Simulation summary

- Zr5Ru (C2/m), Ti_Zr (13-fold site), on 1 of 30 sublattice sites: r2SCAN+SOC ΔE_sub 0.24 eV
- NbMo3S6Se2 (Pm), Sb_Se (next to 1 Mo and 2 Nb), on 1 of 4 sublattice sites: r2SCAN+D3(BJ) ΔE_sub 1.92 eV
- Cu2CdSiS4 (Pmn21), Co substituting for Cd, 1 in 4: DFT (r2SCAN) ΔE_sub 0.71 eV
- As8Se3 (R-3m), Cl_Se (6-fold site), on 1 of 12 sublattice sites: r2SCAN+D3(BJ) ΔE_sub 0.11 eV
- ZrNbAlC (P-3m1), Sn_Al, on 1 of 8 sublattice sites: r2SCAN+SOC ΔE_sub -0.34 eV
- Zr3SSe5 (P3m1), Sn substituting for Zr (site 1 of 3), 1 in 12: r2SCAN+D3(BJ) ΔE_sub 4.11 eV
- Sc10Sb3As3 (P-62m), Sn substituting for As, 1 in 6: vdW-DF3-opt2 (remark: doubtful: it includes the strain energy of another functional's geometry) ΔE_sub 1.03 eV
- Ba2BiNbO6 (C2/m), Zn_Bi, on 1 of 4 sublattice sites: DFT (r2SCAN) ΔE_sub -0.05 eV
- HfCu4Al (F-43m), Ag_Cu, on 1 of 16 sublattice sites: DFT-LDA (remark: doubtful: it includes the strain energy of another functional's geometry) ΔE_sub 0.70 eV
- MgCdGe2P4 (I-4), Zn_Cd, on 1 of 5 sublattice sites: DFT (PBEsol) ΔE_sub -0.28 eV
- MgCdZn6O8 (Pm), P_O (site 5 of 8), on 1 of 16 sublattice sites: SevenNet-l3i5 (machine-learned potential) ΔE_sub 3.97 eV
- Ta2Si (I4/mcm), Ni_Ta, on 1 of 16 sublattice sites: AM05 (remark: doubtful: it includes the strain energy of another functional's geometry) ΔE_sub 1.19 eV
- hexagonal Sb2Te, Fe_Sb (site 2 of 3), on 1 of 24 sublattice sites: N12 (remark: doubtful: it includes the strain energy of another functional's geometry) ΔE_sub 1.06 eV
- Y2NiAl4Si2 (C2/m), Co_Ni, on 1 of 4 sublattice sites: DFT-LDA (remark: doubtful: it includes the strain energy of another functional's geometry) ΔE_sub -0.26 eV
- Tl2Sn2S3 (C2/c), Ga substituting for Sn, 1 in 8: DFT-LDA (remark: doubtful: it includes the strain energy of another functional's geometry) ΔE_sub 0.77 eV
- Au12Ge (Im-3), Ga substituting for Au, 1 in 24: PET-OMat-S (machine-learned potential) ΔE_sub -0.46 eV
- MgSn7O8 (I4mm), Bi_Sn (site 4 of 7), on 1 of 14 sublattice sites: r2SCAN+D3(BJ) (remark: doubtful) ΔE_sub 1.26 eV
- Mg2Cd4Se5Te (P3m1), Zn_Mg (next to 3 Se and 1 Te), on 1 of 8 sublattice sites: DFT-LDA (remark: doubtful: it includes the strain energy of another functional's geometry) ΔE_sub 1.50 eV
- ZnIn3AsTe4 (P1), Ga_Zn, on 1 of 4 sublattice sites: DFT (PBEsol) (remark: doubtful) ΔE_sub 0.69 eV
- RhAs3 (Im-3), Co_Rh, on 1 of 8 sublattice sites: hybrid DFT (HSE06) ΔE_sub 1.39 eV
- InAl2P3 (R3), Pb_Al (site 1 of 2), on 1 of 16 sublattice sites: DFT (PBEsol) (remark: doubtful) ΔE_sub 2.55 eV
- NaBa3RuO6 (R-3c), K_Ba, on 1 of 12 sublattice sites: DFT (PBEsol) (remark: not the ground state) ΔE_sub 3.06 eV
- BaSn3O4 (P-62c), Bi_Sn, on 1 of 12 sublattice sites: DFT (r2SCAN) ΔE_sub 1.94 eV
- LaPt4Ag (F-43m), In_Ag, on 1 of 8 sublattice sites: DFT (r2SCAN) ΔE_sub -0.90 eV
- TiNi5Si (P4/mmm), Co_Ni (12-fold site), on 1 of 20 sublattice sites: DFT (PBEsol) ΔE_sub 0.00 eV
- Ga7Al3 (P-1), Ge_Ga (site 4 of 4), on 1 of 28 sublattice sites: SevenNet-0 (machine-learned potential) ΔE_sub 0.25 eV
- Ag2HPS4 (P1), Ge_P, on 1 of 4 sublattice sites: hybrid DFT (HSE06) (remark: doubtful: it includes the strain energy of another functional's geometry) ΔE_sub 1.02 eV
- Sr2PtPd3 (R-3m), Zn substituting for Pt, 1 in 4: SevenNet-l3i5 (machine-learned potential) ΔE_sub 0.47 eV
- Rb2ZnPo2 (Ibam), Ga substituting for Zn, 1 in 6: DFT (r2SCAN) ΔE_sub 0.82 eV
- rock salt ZrC, Cd_Zr, on 1 of 16 sublattice sites: r2SCAN+D3(BJ)-ATM ΔE_sub 6.80 eV
- Sc3Sb2Te (C2/m), As substituting for Sb, 1 in 10: DFT (r2SCAN) ΔE_sub -0.86 eV
- La2InSi2 (P4/mbm), Ga substituting for Si, 1 in 12: DFT (PBEsol) ΔE_sub 0.15 eV